Calculated properties

GGA-PBEsol run on tetragonal P42/nmc HfO2 with Al and W substituting 12.5% and 6.25% of the cations, respectively, stress-free, one quasi-random Hf26Al4W2O64 cell (remark: not checked against measurements; the tetragonal cell is distorted, and is tetragonal only on average) finished: shortest pseudocubic lattice parameter = 5.007 Å, intermediate pseudocubic lattice parameter = 5.027 Å, largest pseudocubic lattice parameter = 5.191 Å
DFT-LDA run on polar orthorhombic (Pca21) Hf0.5Zr0.5O2 with Ba on 3.12% of the cation sites and compensating vacancies on 1.56% of the O sites, clamped to the polar phase's (001) plane at 0% biaxial strain, in its own lowest orientation, one quasi-random Zr16Hf15BaO63 cell (remark: not checked against measurements) finished: shortest pseudocubic lattice parameter = 4.999 Å, intermediate pseudocubic lattice parameter = 5.040 Å, largest pseudocubic lattice parameter = 5.217 Å